Computed values

LAK on r2SCAN geometries gives an O atom (bonded to 2 In and 2 Zn; 3.83 Å from the defect) at an O vacancy (charge +2; the missing O was bonded to 1 In, 1 Ga and 1 Zn; nearest metals Zn at 2.2 Å, Ga at 3.0 Å, Zn at 3.4 Å, In at 3.4 Å and Zn at 3.4 Å) in amorphous InGaZnO4 of low density (5.24 g/cm³) (remark: such values missed their lab check; a learned potential made the glass; the structure isn't a minimum in HSE06; includes a lasting rearrangement of the glass) a ¹⁷O quadrupole coupling C_Q (eQV_zz/h) of 2.40 MHz.